## periodic (001) heterostructure of alternating SrTiO3 and SrHfO3 perovskite layers, 2 and 2 cation planes in turn, stress-free, space group Pmc21, pseudocubic axes a ≤ b, single domain at 0 K and fixed strain
DFT (LDA) results
remark: the same calculation in r2SCAN+rVV10 missed its lab check; the cell is polar, so this may be a frozen ferroelectric's response; omits the quantum motion that keeps real SrTiO3 non-polar
relative permittivity perpendicular to the layers, evaluated between ±1 MV/cm: 45.7
dielectric polarisation induced along the layer normal by a 1 MV cm⁻¹ field: 3.96 μC/cm²
volumetric energy density on charging to 1 MV cm⁻¹ perpendicular to the layer planes: 1.97 J/cm³

## reconstructed amorphous Si3N4 containing F and NH, after substituting 3 F for each of 5.2 N per nm², reaction N(surface) + 3 HF(g) → 3 F(surface) + NH3(g), periodic surface cell, 1.16 nm² in area
r²SCAN+rVV10 results
remark: not checked against measurements; a rebuilt layer, which a real surface needn't reach; its edge-sharing tetrahedra may be unusually reactive; one patch of a glass that a learned potential made
average ΔE of reaction over the coverage range from 3.4 per nm² to the present coverage: -3.61 eV

## hydroxylated α-Al2O3(0001) surface with 15.3 nm⁻² of bridging OH, reaction O-H* + AlMeCl2 → O-AlCl2* + CH4 (first ligand exchange), simulation box cross-sectional area: 1.37 nm2
rev-vdW-DF2//r²SCAN+rVV10 results
remark: r2SCAN+rVV10 missed its lab check on barriers
energy barrier relative to the adsorbed reactants: 0.79 eV
barrier height measured from the separated reactants: -1.47 eV
reverse barrier from the adsorbed products: 1.66 eV

## amorphous indium gallium zinc oxide with an atomic ratio of In:Ga:Zn = 1:3:6, metal atom (of those within 4 Å) whose 1s level changes most at an O vacancy (charge +2)
LAK on r²SCAN geometries results
remark: such values missed their lab check; a learned potential made the glass; some sites aren't minima in HSE06; some sites include a lasting rearrangement of the glass
absolute ⁶⁷Zn C_Q (mean of 24 sites where that metal is Zn): 45.1 MHz
24-site minimum of the magnitude of C_Q = eQV_zz/h for Zn-67 where the atom in question is Zn: 12.8 MHz
largest absolute ⁶⁷Zn NQCC (C_Q) of 24 sites with Zn in that position: 59.6 MHz
1σ dispersion in the magnitude of C_Q (e²qQ/h) for ⁶⁷Zn over 24 zinc sites: 14.7 MHz
average absolute quadrupolar coupling constant C_Q of Zn-67, 17 sites bonded to 3 O: 53.3 MHz
average absolute quadrupolar coupling constant C_Q of Zn-67, 7 sites bonded to 4 O: 25.0 MHz

## the transition state of the gas-phase protolysis WHCp2I + HI → WCp2I2 + H2, singlet path
ωB97X-D3(BJ) results
d(W–H) of the breaking bond: 2.59 Å
Mayer bond order for the W-H bond being cleaved: 0.15
d(H–I) of the breaking bond: 2.63 Å
Mayer bond order for the H-I bond being cleaved: 0.00
length of the forming W–I bond: 3.61 Å
MBO(W···I) for the bond being formed: 0.48

## amorphous In-Ga-Zn oxide (In:Ga:Zn = 4:1:1), Ga atom (bonded to 4 O; 2.56 Å from the defect) at an O vacancy (charge 0; the missing O was bonded to 2 In and 1 Ga; nearest metals In at 1.3 Å, In at 1.9 Å, Ga at 2.6 Å, Zn at 3.1 Å and In at 3.9 Å)
LAK on r²SCAN geometries results
remark: such values missed their lab check; a learned potential made the glass
⁷¹Ga quadrupolar coupling constant C_Q: 28.4 MHz

## amorphous In-Ga-Zn oxide (In:Ga:Zn = 2:3:1), O atom (bonded to 1 In and 2 Zn at 1.86 to 2.06 Å), defect-free, quenched sample 3
DFT-r2SCAN results
remark: such values missed their lab check; a learned potential made the glass
NQCC C_Q for ¹⁷O: 4.60 MHz
asymmetry parameter η of the electric field gradient tensor: 0.85

## bare Pd(111), C atom (bonded to 2 H and 2 C; one of 2 alike) of intact adsorbed Ru(EtCp)2, coverage 0.95 per nm²
PBEsol ΔSCF on r²SCAN+rVV10 geometries results
remark: its lab check passed, but had no case like this; partly dissociated, with a bond stretched by over 18%
C 1s core-level binding energy relative to EF (calibrated against one experimental peak): 284.51 eV